Computed values

gas-phase reaction SiH3(NHEt) → SiH2 + EtNH2 / ωB97M-V//PBE0-D3(BJ) (remark: not checked against measurements) / ΔH(298 K) of reaction 270.2 kJ/mol / G(products) − G(reactants) at 298 K and 1 bar 227 kJ/mol / G(products) − G(reactants) at 500 K and 1 bar 196 kJ/mol / G(products) − G(reactants) at 700 K and 1 bar 166 kJ/mol
breakup of the free AsH2(SH)⁻ ion into separated AsH2 and SH⁻ fragments / ωB97M-V//ωB97X-D3(BJ) (remark: not checked against measurements) / ΔE_diss(0 K) 0.57 eV
orthorhombic TiSi in Pnma, #62, (111) slab, outer planes as cut: Si/Si/Ti/Si at depths of 0.0/0.3/1.0/1.1 Å, axes: 6.5 × 3.6 × 5.0 Å / optB88-vdW//rev-vdW-DF2 (remark: not checked against measurements) / electron work function 4.8 eV
bare (110) face of tungsten, reaction Ta(NMe2)5 → Ta(NMe2)4* + NMe2* (Ta(NMe2)5 = pentakis(dimethylamido)tantalum) at a full inhibitor layer of bis(dimethylamino)dimethylsilane (bound by SiMe2(NMe2)2 → SiC4H12N* + C2H6N*; 1.3 per nm²), 1.48 nm² slab cell, gas phase at 10 Pa / transition-state theory on r2SCAN+rVV10 (remark: not checked against measurements; a product has no bond to the surface, and might desorb; the inhibitors move aside, over an unknown barrier; with estimated vibrations) / log10 of net reaction events per site per second at 150 °C, disregarding competing reactions -32.8 / log10 of net reaction events per site per second at 250 °C, disregarding competing reactions -27.7 / log10 of net reaction events per site per second at 350 °C, disregarding competing reactions -24.3
loss of one H atom from adsorbed CH3CH2CH2CH2 to the surface, forming CH3CH2CH2CH* and H*, on Si-terminated TiSi2 (C54) (111) / rev-vdW-DF2 (remark: not checked against measurements) / energy change of the surface reaction, each species adsorbed on its own 0.34 eV
gas-phase reaction W(NtBu)2(NMe2)2 → W(NtBu)2(NMe2) + NMe2 / a collision-limit estimate on ωB97M(2)//PBE0-D3(BJ) (remark: not checked against measurements) / log₁₀ of the upper-bound high-pressure-limit rate coefficient in s⁻¹ at 200 °C -19.4 / log₁₀ of the upper-bound high-pressure-limit rate coefficient in s⁻¹ at 300 °C -12.5 / log₁₀ of the upper-bound high-pressure-limit rate coefficient in s⁻¹ at 400 °C -7.6
amorphous SiO2 with one OH group per six Si atoms (Si36O75H6 model), reaction Si-OH + NH3 → Si-NH2 + H2O of one molecule with one Si-OH bond, single site chosen for a low-energy product: bond length 1.62 Å, Si under attack bound to 4 O, departing O bound to 1 H and 1 Si with a bond angle of 114° / PBE0-D3(BJ) on r2SCAN+rVV10 geometries (remark: not checked against measurements; the glass is a bond-switching model; other bonds change too) / insertion energy of the intact molecule from the gas phase to a site beside the bond in the empty glass -0.53 eV
a-InGaZnO (In:Ga:Zn = 5:1:6) with one O atom replaced by N, site: O, original coordination: 4 Zn (1.91, 1.93, 1.94, 1.98 Å) / HISS (remark: a learned potential made the glass; not checked against measurements, and a related check on crystals missed; a single hole may be bound too weakly; one site in one model) / (+/0) charge transition level below the CBM 1.67 eV / (0/-) charge transition level below the CBM 1.24 eV / (+/0) charge transition level above the VBM 1.36 eV / (0/-) charge transition level above the VBM 1.80 eV
solid Ti(C5H5)(C3H3N2)Cl2 (C3H3N2 has SMILES c1cn[n-]c1), molecular crystal, orthorhombic, Pbca, Z = 8 / rev-vdW-DF2 / min. intermol. Ti-C dist. 4.14 Å
hydrolysis of the Si-Si bond in Si(OH)3-SiH3 (a cluster model of silicon) in aqueous solution, associative reaction in pure water with 6 more waters included explicitly / PBE0-D3(BJ)/SMD//B3LYP-D4 (remark: this method missed its lab check) / largest free energy barrier at 25 °C measured from the reactants or any preceding minimum 83.8 kJ/mol / per-bond log10 TST rate (rate in s⁻¹) in water alone at T = 25 °C -1.9
monoclinic InGaZnO4 in P2/m, #10, vacancy on the Zn sublattice neighboring W substituting for In, Ga and Zn ordered in rows, charge +2, spin 1/2, on the In site with 6 O at a mean 2.19 Å, about C1 symmetry, nucleus: Zn with 4 O at 1.97 to 2.00 Å, 2.0 Å from the atom with the most spin / r2SCAN on HSE06 geometries (remark: not fully relaxed) / eQV_zz/h (⁶⁷Zn) 10.3 MHz / net spin within the atom's Voronoi cell 0.004 electrons
layered hexagonal (held flat) Al0.83Sc0.17N with In on 12.5% of the cation sites, stress-free, one quasi-random Al34Sc8In6N48 cell / r2SCAN+rVV10 (remark: not checked against measurements) / lattice constant a 3.412 Å / lattice constant c 4.331 Å
adsorbate-free Ir (111) facet, O atom (bonded to C, and to Ir of the surface) of intact adsorbed CoCp(CO)2, 0.98 nm⁻² coverage / PBEsol ΔSCF on r2SCAN+rVV10 geometries (remark: its lab check passed, but had no case like this; partly dissociated, with a bond stretched by over 18%; at best metastable, as a reacted form is lower) / O 1s core-electron binding energy (CEBE) from EF on a scale anchored to one measured line 530.61 eV
H_i in a-In-Zn-O (In:Zn = 1:1), sample #2 (162 atoms), Fermi level at the CBM, relative to ½H2 / DD-PBE0 (remark: a learned potential made the glass; the activation energy is too high, to judge by measurements) / formation energy of the most stable site plus percolation barrier for migration, charge +1 0.15 eV
non-polar orthorhombic (Pbcn) Hf0.5Zr0.5O2 with Ti on 6.25% of the cation sites, clamped to the polar phase's (001) plane at -1% biaxial strain, in its own lowest orientation, one quasi-random Hf15Zr15Ti2O64 cell / DFT (r2SCAN) (remark: not checked against measurements) / relative energy with respect to the ferroelectric Pca2_1 film 19.7 meV per formula unit
Si, F at an interstitial site, -1 charge state, 1 × 10²⁰ defects per cm³, excluding phonon scattering by free carriers / HSE06 (partly with r2SCAN force constants) + T-matrix and Boltzmann transport (remark: the same calculation in r2SCAN missed its lab check on dopants that give free carriers) / lattice thermal conductivity at 300 K with defect scattering from force-constant changes only (defect mass neglected) 124 W m⁻¹ K⁻¹